formula	space group	method	remark	formation energy with respect to competing phases [meV/atom]
Bi4Au3O12	Im-3	r2SCAN	with spin-orbit coupling	32
HfTaRe	P4/nmm	r2SCAN	with spin-orbit coupling	86
Ti₄TaRe	P4/mmm, #123	r2SCAN	with spin-orbit coupling	91